We ran RPBE ΔSCF on r2SCAN+rVV10 geometries on a C atom (bonded to 3 H and O; one of 3 alike) of intact adsorbed SiPh(OMe)3 on bare Cu(111) slab (adsorption density 0.67 nm⁻²) (remark: its lab check passed, but had no case like this) and found that its C 1s core-level binding energy relative to E<sub>F</sub> (calibrated against one experimental peak) is 286.59 eV.
When a surface C atom (bonded to 3 H, and to C of the adsorbate; 0.1 Å above the adsorbate-free surface's top heavy atom) beside reacted CF3COOH (turned into C3H4F3O2 (with CH3 from the slab, on Si)) on amorphous SiO<sub>2</sub> surface with OSiMe3 and OH densities of 2.1 and 2.1 nm⁻², respectively (adsorption density 0.69 nm⁻²) is calculated with HSE06 ΔSCF on r2SCAN+rVV10 geometries (remark: its lab check passed, but had no case like this; one small patch, and a learned potential made the glass; the surface is metastable, as it has a lower form; other products may be lower), the binding energy E<sub>b</sub> of the carbon 1s level with respect to the vacuum level of the surface without adsorbates (calibrated to one measured line) is 289.95 eV.
When a C atom (in C2H5S; bonded to 2 H, C and S) of reacted EtSH (split into C2H5S (on Zn) and H2O (with OH from the slab, with no bond to the surface)) on hydroxylated wurtzite ZnO(10-10), with 3.0 terminal OH, 3.0 bridging OH and 3.0 H<sub>2</sub>O per nm² of surface (adsorption density 0.75 nm⁻²) is calculated with HSE06 ΔSCF on r2SCAN+rVV10 geometries (remark: its lab check passed, but had no case like this; other products may be lower), the binding energy E<sub>b</sub> of the carbon 1s level with respect to the vacuum level of the surface without adsorbates (calibrated to one measured line) is 289.76 eV.
We ran PBEsol ΔSCF on r2SCAN+rVV10 geometries on a C atom (bonded to 3 H and C; one of 2 alike) of intact adsorbed AlMe2(OiPr) on Si(100)-(2×1), with one F on each dimer atom (coverage 0.85 per nm²) (remark: its lab check passed, but had no case like this; at best metastable, as a reacted form is lower) and found that its binding energy E<sub>b</sub> of the carbon 1s level with respect to the vacuum level of the surface without adsorbates (calibrated to one measured line) is 290.77 eV.
We ran RPBE ΔSCF on r2SCAN+rVV10 geometries on a C atom (in C12H33HfN4, which has no bond to the surface; bonded to 3 H and N; C-N 1.46 Å) of reacted Hf(NEtMe)4 (turned into C12H33HfN4 (with H from the slab, with no bond to the surface)) on Ru(0001), with a full layer of H in fcc hollows (coverage 0.63 per nm²) (remark: its lab check passed, but had no case like this; other products may be lower; the hole is probably overscreened in this small cell) and found that its C 1s core-level binding energy relative to E<sub>F</sub> (calibrated against one experimental peak) is 285.90 eV.
We ran HSE06 ΔSCF on r2SCAN+rVV10 geometries on a C atom (in a molecule with no bond to the surface; bonded to 3 H and N; one of 2 alike) of intact adsorbed 1,3-dimethylimidazol-2-ylidene on hydroxylated α-Al2O3(0001), with 15.3 bridging OH per nm² (coverage 0.73 per nm²) and found that its binding energy E<sub>b</sub> of the carbon 1s level with respect to the vacuum level of the surface without adsorbates (calibrated to one measured line) is 290.98 eV.
When a C atom (in C4H10AlO; bonded to H, O and 2 C) of the adsorbed product of the step O-H* + AlMe2(OiPr) → O-AlMe(OiPr)* + CH4 on (-111)-oriented monoclinic HfO<sub>2</sub> with a hydroxylated surface holding 2.3 terminal OH, 2.3 bridged OH and 2.3 H<sub>2</sub>O per square nanometre (adsorption density 0.76 nm⁻²) is calculated with r2SCAN ΔSCF on r2SCAN+rVV10 geometries (remark: its lab check passed, but had no case like this; the product may have lower forms), the binding energy E<sub>b</sub> of the carbon 1s level with respect to the vacuum level of the surface without adsorbates (calibrated to one measured line) is 291.43 eV.
We ran r2SCAN ΔSCF on r2SCAN+rVV10 geometries on a C atom (in C8H13Pt; bonded to 3 H and Pt; C-Pt 2.02 Å) of the adsorbed product of the step Pt(MeCp)Me3 → Pt(MeCp)Me2* + Me* on bare Rh(111) slab (adsorption density 1.01 nm⁻²) (remark: its lab check passed, but had no case like this; the product may have lower forms) and found that its C 1s core-level binding energy relative to E<sub>F</sub> (calibrated against one experimental peak) is 283.33 eV.
When a C atom (bonded to N and 3 C; C-N 1.52 Å, C-C 1.53 Å) of intact adsorbed SiH2(NHtBu)2 on amorphous InGaZnO4 with 6.9 OH per nm² (coverage 0.43 per nm²) is calculated with PBEsol ΔSCF on r2SCAN+rVV10 geometries (remark: its lab check passed, but had no case like this; one small patch, and a learned potential made the glass; the surface is metastable, as it has a lower form; a bond of the surface opens), the binding energy E<sub>b</sub> of the carbon 1s level with respect to the vacuum level of the surface without adsorbates (calibrated to one measured line) is 291.01 eV.
We ran r2SCAN ΔSCF on r2SCAN+rVV10 geometries on a C atom (in C2H5; bonded to 2 H and C, and to Si of the surface) of reacted AlEt3 (split into C4H11AlO (with OH from the slab, with no bond to the surface) and C2H5 (on Si)) on Si<sub>0.5</sub>Ge<sub>0.5</sub>(100) with Si–OH and Ge–H on every dimer, alternating sides along the dimer row (adsorption density 0.82 nm⁻²) (remark: its lab check passed, but had no case like this; one random arrangement of the alloy; other products may be lower) and found that its binding energy E<sub>b</sub> of the carbon 1s level with respect to the vacuum level of the surface without adsorbates (calibrated to one measured line) is 288.77 eV.
We ran PBEsol ΔSCF on r2SCAN+rVV10 geometries on a C atom (bonded to N and 3 C; one of 2 alike) of intact adsorbed SiH2(NHtBu)2 on distorted form of the adsorbate-free c-TaN(100) surface (adsorption density 0.65 nm⁻²) (remark: its lab check passed, but had no case like this; the thin slab distorts; the surface is metastable, as it has a lower form; the slab is probably too thin, so it may be 0.4 eV off; the hole is probably overscreened in this small cell) and found that its C 1s core-level binding energy relative to E<sub>F</sub> (calibrated against one experimental peak) is 287.53 eV.
When a C atom (bonded to 3 H and C; C-C 1.52 Å) of intact adsorbed GaEt3 on bare (0001)-oriented β-Si<sub>3</sub>N<sub>4</sub> surface (adsorption density 0.67 nm⁻²) is calculated with HSE06 ΔSCF on r2SCAN+rVV10 geometries (remark: its lab check passed, but had no case like this; the surface is metastable, as it has a lower form; partly dissociated, with a bond stretched by over 18%; at best metastable, as a reacted form is lower), the binding energy E<sub>b</sub> of the carbon 1s level with respect to the vacuum level of the surface without adsorbates (calibrated to one measured line) is 290.89 eV.
We ran PBEsol ΔSCF on r2SCAN+rVV10 geometries on a C atom (bonded to 2 H, O and C) of intact adsorbed EtOH on bare (010)-oriented β-Ga<sub>2</sub>O<sub>3</sub> surface (adsorption density 0.73 nm⁻²) (remark: its lab check passed, but had no case like this; the surface is metastable, as it has a lower form) and found that its binding energy E<sub>b</sub> of the carbon 1s level with respect to the vacuum level of the surface without adsorbates (calibrated to one measured line) is 292.57 eV.
When a C atom (bonded to 3 F and C; one of 2 alike) of intact adsorbed hexafluoroacetylacetone (enol) on bare (10-10) face of GaN (adsorption density 1.01 nm⁻²) is calculated with r2SCAN ΔSCF on r2SCAN+rVV10 geometries (remark: its lab check passed, but had no case like this; at best metastable, as a reacted form is lower; less sure, as electrons probably drifted into a level that the hole pulls down), the binding energy E<sub>b</sub> of the carbon 1s level with respect to the vacuum level of the surface without adsorbates (calibrated to one measured line) is 296.92 eV.
We ran PBEsol ΔSCF on r2SCAN+rVV10 geometries on a C atom (in C5H7O2; bonded to 3 H and C; one of 2 alike) of reacted acetylacetone (enol) (split into C5H7O2 (on Ti) and H (on O)) on bare rutile TiO2(110) (coverage 0.87 per nm²) (remark: other products may be lower) and found that its binding energy E<sub>b</sub> of the carbon 1s level with respect to the vacuum level of the surface without adsorbates (calibrated to one measured line) is 290.80 eV.
When a C atom (in CH4GaO; bonded to 3 H and Ga) of the adsorbed product of the step O-GaMe2* + H2O → O-GaMe(OH)* + CH4 (earlier: GaMe3 binds at O-H and loses Me as CH4) on hydroxylated bixbyite In<sub>2</sub>O<sub>3</sub>(111) surface with 3.4 bridging OH groups per nm² (adsorption density 0.56 nm⁻²) is calculated with PBEsol ΔSCF on r2SCAN+rVV10 geometries (remark: its lab check passed, but had no case like this; the product may have lower forms), the binding energy E<sub>b</sub> of the carbon 1s level with respect to the vacuum level of the surface without adsorbates (calibrated to one measured line) is 288.50 eV.